According to DFT (r2SCAN), Ni₆SiAs in P4/mmm has an electron occupation of the 4p subshell per arsenic atom of 3.7 and a centre of gravity of the occupied As 4p states with respect to the Fermi energy of -5.99 eV.
At the r2SCAN+U level, Al₃NiAc₄O₁₂ in I4/mmm shows an electron occupation of the 5f subshell per actinium atom of 0.4, a centre of gravity of the occupied Ac 5f states with respect to the top of the valence band of -2.48 eV, an electron occupation of the 2p subshell per oxygen atom of 4.9 and a centre of gravity of the occupied O 2p states with respect to the top of the valence band of -2.37 eV.
According to r2SCAN+rVV10, PaIn₃Pb₂Te₆ in C2/m has an electron occupation of the 6s subshell per lead atom of 2.0, a centre of gravity of the occupied Pb 6s states with respect to the top of the valence band of -7.98 eV, an electron occupation of the 6p subshell per lead atom of 1.8, an electron occupation of the 5s subshell per indium atom of 1.8, a centre of gravity of the occupied In 5s states with respect to the top of the valence band of -3.61 eV and an electron occupation of the 5p subshell per indium atom of 1.2.
At the r2SCAN+rVV10 level, DyPmRb₂Se₄ in P2/m shows an electron occupation of the 4p subshell per rubidium atom of 6.0, a centre of gravity of the occupied Rb 4p states with respect to the top of the valence band of -10.44 eV, an electron occupation of the 5d subshell per promethium atom of 1.8, an electron occupation of the 5d subshell per dysprosium atom of 1.8, an electron occupation of the 4p subshell per selenium atom of 4.9 and a centre of gravity of the occupied Se 4p states with respect to the top of the valence band of -1.47 eV.
According to DFT (r2SCAN), Ce5AmN6 in C2/m has an electron occupation of the 5d subshell per cerium atom of 1.6, a centre of gravity of the occupied Ce 5d states with respect to the Fermi energy of -2.74 eV, an electron occupation of the 4f subshell per cerium atom of 1.0, a centre of gravity of the occupied Ce 4f states with respect to the Fermi energy of -1.10 eV, an electron occupation of the 6d subshell per americium atom of 1.4 and a centre of gravity of the occupied Am 6d states with respect to the Fermi energy of -2.57 eV.
At the DFT (r2SCAN) level, Pd₂K₃O₄ in Cmcm shows an electron occupation of the 3p subshell per potassium atom of 5.9, a centre of gravity of the occupied K 3p states with respect to the Fermi energy of -13.29 eV, an electron occupation of the 4d subshell per palladium atom of 8.4, a centre of gravity of the occupied Pd 4d states with respect to the Fermi energy of -2.79 eV, an electron occupation of the 2p subshell per oxygen atom of 5.0 and a centre of gravity of the occupied O 2p states with respect to the Fermi energy of -3.02 eV.
At the r2SCAN+U level, MnCoIO₆ in P-31c shows an electron occupation of the 3d subshell per cobalt atom of 7.1, a centre of gravity of the occupied Co 3d states with respect to the top of the valence band of -2.46 eV, an electron occupation of the 3d subshell per manganese atom of 5.1, a centre of gravity of the occupied Mn 3d states with respect to the top of the valence band of -1.89 eV, an electron occupation of the 5p subshell per iodine atom of 1.4 and a centre of gravity of the occupied I 5p states with respect to the top of the valence band of -7.11 eV.
According to DFT (r2SCAN), BiCuPd₂ in P4/mmm has an electron occupation of the 4d subshell per palladium atom of 9.4, a centre of gravity of the occupied Pd 4d states with respect to the Fermi energy of -2.69 eV, an electron occupation of the 3d subshell per copper atom of 9.8, a centre of gravity of the occupied Cu 3d states with respect to the Fermi energy of -2.06 eV, an electron occupation of the 6s subshell per bismuth atom of 1.8 and a centre of gravity of the occupied Bi 6s states with respect to the Fermi energy of -10.63 eV.
At the r2SCAN+rVV10 level, KRbSiOSeS in P-1 shows an electron occupation of the 4p subshell per rubidium atom of 6.0, a centre of gravity of the occupied Rb 4p states with respect to the top of the valence band of -10.03 eV, an electron occupation of the 3p subshell per potassium atom of 6.0, a centre of gravity of the occupied K 3p states with respect to the top of the valence band of -13.05 eV, an electron occupation of the 3p subshell per silicon atom of 1.5 and a centre of gravity of the occupied Si 3p states with respect to the top of the valence band of -5.23 eV.
According to r2SCAN+rVV10, C₈H₁₈Cl₂N₂PtS₂ in P-1 has an electron occupation of the 2p subshell per carbon atom of 2.9, a centre of gravity of the occupied C 2p states with respect to the top of the valence band of -5.47 eV, an electron occupation of the 3p subshell per sulfur atom of 3.9, a centre of gravity of the occupied S 3p states with respect to the top of the valence band of -3.32 eV, an electron occupation of the 3p subshell per chlorine atom of 5.5 and a centre of gravity of the occupied Cl 3p states with respect to the top of the valence band of -2.39 eV.
At the DFT (r2SCAN) level, GaIr₂MgSc₄ in R-3m shows an electron occupation of the 4p subshell per gallium atom of 2.7 and a centre of gravity of the occupied Ga 4p states with respect to the Fermi energy of -2.54 eV.
According to DFT (r2SCAN), CrMgB₄ in Pbam has an electron occupation of the 3d subshell per chromium atom of 5.0, a centre of gravity of the occupied Cr 3d states with respect to the top of the valence band of -2.89 eV, an electron occupation of the 2p subshell per boron atom of 2.7 and a centre of gravity of the occupied B 2p states with respect to the top of the valence band of -4.50 eV.
At the DFT (r2SCAN) level, InBeF₅ in C2/c shows an electron occupation of the 5s subshell per indium atom of 0.4, a centre of gravity of the occupied In 5s states with respect to the top of the valence band of -4.38 eV, an electron occupation of the 5p subshell per indium atom of 0.5, a centre of gravity of the occupied In 5p states with respect to the top of the valence band of -2.53 eV, an electron occupation of the 2p subshell per fluorine atom of 5.6 and a centre of gravity of the occupied F 2p states with respect to the top of the valence band of -1.34 eV.
According to r2SCAN+rVV10, RbSiAsS4 in P21/m has an electron occupation of the 4p subshell per rubidium atom of 6.0, a centre of gravity of the occupied Rb 4p states with respect to the top of the valence band of -10.09 eV, an electron occupation of the 3p subshell per silicon atom of 2.2, an electron occupation of the 4s subshell per arsenic atom of 1.8, a centre of gravity of the occupied As 4s states with respect to the top of the valence band of -9.91 eV and an electron occupation of the 4p subshell per arsenic atom of 2.6.
At the DFT (r2SCAN) level, Zr7O11N2 in P1 shows an electron occupation of the 4d subshell per zirconium atom of 1.8, a centre of gravity of the occupied Zr 4d states with respect to the top of the valence band of -3.54 eV, an electron occupation of the 2p subshell per oxygen atom of 4.9, a centre of gravity of the occupied O 2p states with respect to the top of the valence band of -3.00 eV, an electron occupation of the 2p subshell per nitrogen atom of 4.2 and a centre of gravity of the occupied N 2p states with respect to the top of the valence band of -1.28 eV.
According to r2SCAN+rVV10, GaCd₂AgSe₄ in Pm has an electron occupation of the 4p subshell per gallium atom of 1.7, an electron occupation of the 4p subshell per selenium atom of 4.9 and a centre of gravity of the occupied Se 4p states with respect to the Fermi energy of -3.44 eV.
According to DFT (r2SCAN), Zr₅Hf₅Sb₆ in Amm2 has an electron occupation of the 5p subshell per antimony atom of 3.5 and a centre of gravity of the occupied Sb 5p states with respect to the Fermi energy of -4.17 eV.
According to DFT (r2SCAN), GaPt₈Si₂ in C2/m has an electron occupation of the 5d subshell per platinum atom of 9.0, a centre of gravity of the occupied Pt 5d states with respect to the Fermi energy of -3.42 eV, an electron occupation of the 4s subshell per gallium atom of 1.2, a centre of gravity of the occupied Ga 4s states with respect to the Fermi energy of -7.68 eV, an electron occupation of the 4p subshell per gallium atom of 2.2 and a centre of gravity of the occupied Ga 4p states with respect to the Fermi energy of -4.54 eV.
According to DFT (r2SCAN), RhMnAs₆ in C2/m has an electron occupation of the 4p subshell per arsenic atom of 3.4 and a centre of gravity of the occupied As 4p states with respect to the Fermi energy of -3.79 eV.
At the DFT (r2SCAN) level, KScSnF6 in P3 shows an electron occupation of the 5p subshell per tin atom of 0.8, a centre of gravity of the occupied Sn 5p states with respect to the top of the valence band of -3.56 eV, an electron occupation of the 2p subshell per fluorine atom of 5.6 and a centre of gravity of the occupied F 2p states with respect to the top of the valence band of -3.34 eV.
According to r2SCAN+U, Fe₂Tl₂O₇ in R-3m has an electron occupation of the 2p subshell per oxygen atom of 4.9 and a centre of gravity of the occupied O 2p states with respect to the Fermi energy of -3.24 eV.
According to DFT (r2SCAN), Sn₃PO₄F₃ in R3 has an electron occupation of the 2p subshell per oxygen atom of 5.0, a centre of gravity of the occupied O 2p states with respect to the top of the valence band of -3.51 eV, an electron occupation of the 2p subshell per fluorine atom of 5.6 and a centre of gravity of the occupied F 2p states with respect to the top of the valence band of -4.09 eV.
At the DFT (r2SCAN) level, Al₅InSr₄Ba in P-6m2 shows an electron occupation of the 5p subshell per barium atom of 5.9, a centre of gravity of the occupied Ba 5p states with respect to the Fermi energy of -13.59 eV, an electron occupation of the 5s subshell per indium atom of 1.6, a centre of gravity of the occupied In 5s states with respect to the Fermi energy of -4.86 eV, an electron occupation of the 5p subshell per indium atom of 3.2 and a centre of gravity of the occupied In 5p states with respect to the Fermi energy of -0.76 eV.
According to DFT (r2SCAN), Sc3RuGaAl2Ge2 in Amm2 has an electron occupation of the 3d subshell per scandium atom of 1.8, a centre of gravity of the occupied Sc 3d states with respect to the Fermi energy of -2.15 eV, an electron occupation of the 4d subshell per ruthenium atom of 7.6, a centre of gravity of the occupied Ru 4d states with respect to the Fermi energy of -2.16 eV, an electron occupation of the 4s subshell per gallium atom of 1.1 and a centre of gravity of the occupied Ga 4s states with respect to the Fermi energy of -7.09 eV.
At the DFT (r2SCAN) level, In₂AgY₂ in P4/mbm shows an electron occupation of the 5p subshell per indium atom of 2.5 and a centre of gravity of the occupied In 5p states with respect to the Fermi energy of -2.03 eV.
According to r2SCAN+rVV10, Th₂RbCs₃Te₆ in C2/m has an electron occupation of the 5p subshell per cesium atom of 6.0, a centre of gravity of the occupied Cs 5p states with respect to the top of the valence band of -8.56 eV, an electron occupation of the 4p subshell per rubidium atom of 6.0, a centre of gravity of the occupied Rb 4p states with respect to the top of the valence band of -10.49 eV, an electron occupation of the 6d subshell per thorium atom of 2.4 and an electron occupation of the 5f subshell per thorium atom of 0.6.
According to DFT (r2SCAN), ZnAg₃Mg₆ in P2₁/m has an electron occupation of the 4d subshell per silver atom of 9.9, a centre of gravity of the occupied Ag 4d states with respect to the Fermi energy of -5.47 eV, an electron occupation of the 3d subshell per zinc atom of 10 and a centre of gravity of the occupied Zn 3d states with respect to the Fermi energy of -7.60 eV.
According to DFT (r2SCAN), SnPt₂Sb in P-6m2 has an electron occupation of the 5d subshell per platinum atom of 9.0, a centre of gravity of the occupied Pt 5d states with respect to the Fermi energy of -3.91 eV, an electron occupation of the 5s subshell per tin atom of 1.5, a centre of gravity of the occupied Sn 5s states with respect to the Fermi energy of -7.89 eV, an electron occupation of the 5p subshell per tin atom of 2.5 and a centre of gravity of the occupied Sn 5p states with respect to the Fermi energy of -3.97 eV.
According to r2SCAN+rVV10, C10H6N4O4 in P21/c has an electron occupation of the 2p subshell per carbon atom of 2.6, a centre of gravity of the occupied C 2p states with respect to the top of the valence band of -4.61 eV, an electron occupation of the 1s subshell per hydrogen atom of 0.7, a centre of gravity of the occupied H 1s states with respect to the top of the valence band of -5.54 eV, an electron occupation of the 2p subshell per oxygen atom of 4.3 and a centre of gravity of the occupied O 2p states with respect to the top of the valence band of -3.34 eV.
At the DFT (r2SCAN) level, Zn₃AgSc₄ in P4/mmm shows an electron occupation of the 3d subshell per scandium atom of 2.1, a centre of gravity of the occupied Sc 3d states with respect to the Fermi energy of -1.60 eV, an electron occupation of the 4d subshell per silver atom of 9.7, a centre of gravity of the occupied Ag 4d states with respect to the Fermi energy of -5.36 eV, an electron occupation of the 3d subshell per zinc atom of 9.9 and a centre of gravity of the occupied Zn 3d states with respect to the Fermi energy of -7.25 eV.
At the DFT (r2SCAN) level, Y10Mn13C18 in I-43m shows an electron occupation of the 4d subshell per yttrium atom of 2.0, an electron occupation of the 3d subshell per manganese atom of 5.7, a centre of gravity of the occupied Mn 3d states with respect to the Fermi energy of -2.88 eV, an electron occupation of the 2p subshell per carbon atom of 3.3 and a centre of gravity of the occupied C 2p states with respect to the Fermi energy of -3.87 eV.
At the DFT (r2SCAN) level, AuPt₃Hf₄ in Pm shows an electron occupation of the 5d subshell per hafnium atom of 3.0, a centre of gravity of the occupied Hf 5d states with respect to the Fermi energy of -2.91 eV, an electron occupation of the 5d subshell per platinum atom of 8.8, a centre of gravity of the occupied Pt 5d states with respect to the Fermi energy of -4.23 eV, an electron occupation of the 5d subshell per gold atom of 9.4 and a centre of gravity of the occupied Au 5d states with respect to the Fermi energy of -5.88 eV.